orthorhombic PbSnTe8Zn4 (Amm2, #38) / LDA (remark: doubtful: it includes the strain energy of another functional's geometry) / ΔH_mix relative to Zn2PbTe4 (I-42m) and Zn2SnTe4 (I-42m) 3.566 meV per atom